Calculated properties

According to transition-state theory on optB88-vdW//r²SCAN+rVV10, the reaction O-H* + Mo(NMe2)4 → O-Mo(NMe2)3* + HNMe2 (Mo(NMe2)4 = tetrakis(dimethylamido)molybdenum) at a full inhibitor layer of bis(dimethylamino)dimethylsilane (bound by SiMe2(NMe2)2 + H* → SiC4H12N* + C2H7N; 1.8 per nm²) on amorphous Al2O3 with 7.2×10¹⁴ OH/cm² (1.11 nm² slab cell, gas phase at 10 Pa) (remark: not checked against measurements; from a constrained structure, not a true saddle; its electronic state is in doubt; one patch of a glass that a learned potential made; the slab has a lower form; with estimated vibrations) has a log10 of the net rate per site in s⁻¹ at 150 °C, for this reaction in the absence of competing ones of -9.5, a log10 of the net rate per site in s⁻¹ at 250 °C, for this reaction in the absence of competing ones of -8.7 and a log10 of the net rate per site in s⁻¹ at 350 °C, for this reaction in the absence of competing ones of -8.1.
According to transition-state theory on r²SCAN+rVV10, the reaction HfCl4 → HfCl3* + Cl* on clean copper (111) surface (0.88 nm² slab cell, gas phase at 10 Pa) (remark: this method missed its lab check on sticking probabilities; the product can fall back, so it assumes a further step that takes 1 s) has a log10 of the net rate per site in s⁻¹ at 150 °C, for this reaction in the absence of competing ones of 0.0, a log10 of the net rate per site in s⁻¹ at 250 °C, for this reaction in the absence of competing ones of -1.4, a log10 of the net rate per site in s⁻¹ at 350 °C, for this reaction in the absence of competing ones of -3.1 and a log10 of the net rate per site in s⁻¹ at 450 °C, for this reaction in the absence of competing ones of -4.3.
At the transition-state theory on optB88-vdW//r²SCAN+rVV10 level, the reaction SiMe3(NMe2) → C5H14NSi* + H* (by C-H scission; SiMe3(NMe2) = (dimethylamino)trimethylsilane) on clean ruthenium (10-10) surface (0.92 nm² slab cell, gas phase at 10 Pa) (remark: r2SCAN+rVV10 missed its lab check on sticking probabilities; assumes that the H is carried off; its electronic state is in doubt; r2SCAN+rVV10's magnetism here may be an artefact) shows a log10 of the net rate per site in s⁻¹ at 150 °C, for this reaction in the absence of competing ones of 4.4, a log10 of the net rate per site in s⁻¹ at 250 °C, for this reaction in the absence of competing ones of 4.3, a log10 of the net rate per site in s⁻¹ at 350 °C, for this reaction in the absence of competing ones of 4.3 and a log10 of the net rate per site in s⁻¹ at 450 °C, for this reaction in the absence of competing ones of 4.3.
At the transition-state theory on r²SCAN+rVV10 level, the reaction phenol → C6H5O* + H* (by C-H scission) on bare Mo(110) (1.12 nm² cell, gas at 10 Pa) (remark: this method missed its lab check on sticking probabilities; assumes that the H is carried off; with estimated vibrations) shows a log10 of the net rate per site in s⁻¹ at 150 °C, for this reaction in the absence of competing ones of 3.2, a log10 of the net rate per site in s⁻¹ at 250 °C, for this reaction in the absence of competing ones of 4.3, a log10 of the net rate per site in s⁻¹ at 350 °C, for this reaction in the absence of competing ones of 4.3 and a log10 of the net rate per site in s⁻¹ at 450 °C, for this reaction in the absence of competing ones of 4.3.
At the transition-state theory on HSE06-D3(BJ)//r²SCAN+rVV10 level, the reaction O-H* + HfCp(NMe2)3 → O-Hf(C5H5)(NMe2)2* + HNMe2 (HfCp(NMe2)3 = (cyclopentadienyl)tris(dimethylamido)hafnium) at a full inhibitor layer of aniline (bound by aniline + OH* → C6H6N* + H2O; 4.2 per nm²) on amorphous HfO2 with 6.7×10¹⁴ OH/cm² (1.19 nm² slab cell, gas phase at 10 Pa) (remark: not checked against measurements; a spectator ligand has slipped on or left its metal; a surface atom is drawn up, over an unknown barrier; an unconfirmed saddle; one patch of a glass that a learned potential made; with estimated vibrations) shows a log10 of the net rate per site in s⁻¹ at 150 °C, for this reaction in the absence of competing ones of -28.1, a log10 of the net rate per site in s⁻¹ at 250 °C, for this reaction in the absence of competing ones of -24.1 and a log10 of the net rate per site in s⁻¹ at 350 °C, for this reaction in the absence of competing ones of -21.4.
At the transition-state theory on rev-vdW-DF2//r²SCAN+rVV10 level, the reaction O-[C3H9Si]* + Hf(NEtMe)4 → O-Hf(NEtMe)3* + [C3H9Si]NEtMe (Hf(NEtMe)4 = tetrakis(ethylmethylamido)hafnium) at a full inhibitor layer of (dimethylamino)trimethylsilane (bound by SiMe3(NMe2) + H* → SiC3H9* + C2H7N; 2.8 per nm²) on amorphous SiO2 with 4.1×10¹⁴ OH/cm² (1.45 nm² slab cell, gas phase at 10 Pa) (remark: not checked against measurements; a higher saddle may lie on the way; from a constrained structure, not a true saddle; one patch of a glass that a learned potential made; the slab has a lower form; with estimated vibrations) shows a log10 of the net rate per site in s⁻¹ at 150 °C, for this reaction in the absence of competing ones of -34.6, a log10 of the net rate per site in s⁻¹ at 250 °C, for this reaction in the absence of competing ones of -29.6 and a log10 of the net rate per site in s⁻¹ at 350 °C, for this reaction in the absence of competing ones of -26.1.
According to transition-state theory on rev-vdW-DF2//r²SCAN+rVV10, the reaction Ru(tmm)(CO)3 → Ru(tmm)(CO)2* + CO* (Ru(tmm)(CO)3 = tricarbonyl(trimethylenemethane)ruthenium) at a full inhibitor layer of thiophene (bound by thiophene → C4H3S* + ½ H2; 3.9 per nm²) on clean TiN(100) surface (1.78 nm² slab cell, gas phase at 10 Pa) (remark: not checked against measurements; from a constrained structure, not a true saddle; its electronic state is in doubt; other bonds change too; the product can fall back, so it assumes a further step that takes 1 s; the top may be a constrained point on the way into the layer; with estimated vibrations) has a log10 of the net rate per site in s⁻¹ at 150 °C, for this reaction in the absence of competing ones of -25.8, a log10 of the net rate per site in s⁻¹ at 250 °C, for this reaction in the absence of competing ones of -23.5 and a log10 of the net rate per site in s⁻¹ at 350 °C, for this reaction in the absence of competing ones of -21.9.
At the transition-state theory on HSE06-D3(BJ)//r²SCAN+rVV10 level, the reaction O-H* + Ru(tmm)(CO)3 → O-Ru(CO)3(tmm·H)* (Ru(tmm)(CO)3 = tricarbonyl(trimethylenemethane)ruthenium) at a full inhibitor layer of butanethiol (bound by BuSH + OH* → C4H9S* + H2O; 3.1 per nm²), less one molecule per cell, on amorphous Ta2O5 with 4.7×10¹⁴ OH/cm² (1.27 nm² slab cell, gas phase at 10 Pa) (remark: not checked against measurements; an unconfirmed saddle; one patch of a glass that a learned potential made; the product can fall back, so it assumes a further step that takes 1 s; the slab has a lower form; with estimated vibrations) shows a log10 of the net rate per site in s⁻¹ at 150 °C, for this reaction in the absence of competing ones of -3.6, a log10 of the net rate per site in s⁻¹ at 250 °C, for this reaction in the absence of competing ones of -5.7 and a log10 of the net rate per site in s⁻¹ at 350 °C, for this reaction in the absence of competing ones of -7.0.
At the transition-state theory on optB88-vdW//r²SCAN+rVV10 level, the reaction [CH2O3S]H* + RuO4 → [CH2O3S]ORuO2(OH)* at a full inhibitor layer of methanesulfonic acid (bound by MeSO3H + NH2* → CH3SO3* + NH3; 3.4 per nm²), less one molecule per cell, on amorphous Si3N4 with surface densities of 4.3 NH2 and 4.3 NH per nm² (1.16 nm² slab cell, gas phase at 10 Pa) (remark: not checked against measurements; an unconfirmed saddle; its edge-sharing tetrahedra may be unusually reactive; one patch of a glass that a learned potential made; the slab has a lower form; with estimated vibrations) shows a log10 of the net rate per site in s⁻¹ at 150 °C, for this reaction in the absence of competing ones of -6.9, a log10 of the net rate per site in s⁻¹ at 250 °C, for this reaction in the absence of competing ones of -5.6 and a log10 of the net rate per site in s⁻¹ at 350 °C, for this reaction in the absence of competing ones of -6.1.
According to transition-state theory on ωB97M-V//r²SCAN+rVV10, the reaction C5H7O2* + H2O → Hacac + OH* at a full inhibitor layer of acetylacetone (enol) (bound by Hacac + OH* → C5H7O2* + H2O; 2.0 per nm²) on amorphous TiO2 with 4.1×10¹⁴ OH/cm² (1.46 nm² slab cell, gas phase at 10 Pa) (remark: r2SCAN+rVV10 missed its lab check on layers' densities and losses; one patch of a glass that a learned potential made; the loss may only thin the layer) has a log10 of the net rate per site in s⁻¹ at 150 °C, for this reaction in the absence of competing ones of -3.1, a log10 of the net rate per site in s⁻¹ at 250 °C, for this reaction in the absence of competing ones of -1.3, a log10 of the net rate per site in s⁻¹ at 350 °C, for this reaction in the absence of competing ones of -0.4 and a log10 of the net rate per site in s⁻¹ at 450 °C, for this reaction in the absence of competing ones of -0.1.
According to transition-state theory on r²SCAN+rVV10, the reaction AlMe2(OiPr) → AlMe(OiPr)* + Me* (AlMe2(OiPr) = isopropoxodimethylaluminium) at a full inhibitor layer of bis(dimethylamino)dimethylsilane (bound by SiMe2(NMe2)2 → SiC4H12N* + C2H6N*; 1.3 per nm²) on bare W(110) (1.48 nm² cell, gas at 10 Pa) (remark: not checked against measurements; from a constrained structure, not a true saddle; other bonds change too; the inhibitors move aside, over an unknown barrier; the top may be a constrained point on the way into the layer; with estimated vibrations) has a log10 of the net rate per site in s⁻¹ at 150 °C, for this reaction in the absence of competing ones of -12.2, a log10 of the net rate per site in s⁻¹ at 250 °C, for this reaction in the absence of competing ones of -10.3 and a log10 of the net rate per site in s⁻¹ at 350 °C, for this reaction in the absence of competing ones of -9.0.
At the transition-state theory on r²SCAN+rVV10 level, the reaction O-H* + HfCp2Me2 → O-Hf(C5H5)2Me* + CH4 (HfCp2Me2 = bis(cyclopentadienyl)dimethylhafnium) on m-ZrO2(-111) hydroxylated with 4.5 bridging OH nm⁻² (1.33 nm² slab cell, gas phase at 10 Pa) (remark: this method missed its lab check on sticking probabilities; includes a rearrangement of the surface) shows a log10 of the net rate per site in s⁻¹ at 150 °C, for this reaction in the absence of competing ones of 4.1, a log10 of the net rate per site in s⁻¹ at 250 °C, for this reaction in the absence of competing ones of 3.8, a log10 of the net rate per site in s⁻¹ at 350 °C, for this reaction in the absence of competing ones of 3.0 and a log10 of the net rate per site in s⁻¹ at 450 °C, for this reaction in the absence of competing ones of 2.3.